the gas-phase reaction TeHBr → TeH + Br
functional: PBE0-D3(BJ)
Te-Br bond distance to the departing ligand in the reactant complex: 2.485 Å
sum of Wiberg-Mayer bond orders to the leaving ligand: 0.95
relaxed stretching force constant of the bond being broken: 205 N/m
Σq_Bader over the atoms of the leaving ligand, reactant state: -0.35 e
ΔE_elec for dissociation into unrelaxed fragments: 246 kJ/mol